Computed values

Interstitial Si in α-quartz SiO2 (space group P3221) (charge +1, spin 1/2, about C1 symmetry, nucleus: O with 2 Si at 1.59 to 1.60 Å, 3.29 Å from the atom with the most spin) was studied in DD-PBE0 on HSE06 geometries (remark: the state is in doubt), where its isotropic hyperfine interaction with the oxygen-17 nucleus equals -21.7 MHz, its anisotropic ¹⁷O hyperfine coupling constant b (A∥ = a + 2b) equals -4.30 MHz, its nuclear quadrupole coupling constant of ¹⁷O equals -5.67 MHz and its net unpaired spin inside the atomic Voronoi polyhedron equals 0.025 electrons.

Within PBEsol on HSE06 geometries, interstitial Co in monoclinic HfO2 (space group P21/c) (charge +3, spin 1, about Ci symmetry, nucleus: O with 4 Hf at 2.15 to 2.27 Å, 2.58 Å from the atom with the most spin, mean of 2 alike) (remark: another electronic state than HSE06's) is found to have an isotropic hyperfine interaction with the oxygen-17 nucleus of -8.50 MHz, an anisotropic ¹⁷O hyperfine coupling constant b (A∥ = a + 2b) of -5.12 MHz and a net unpaired spin inside the atomic Voronoi polyhedron of 0.060 electrons.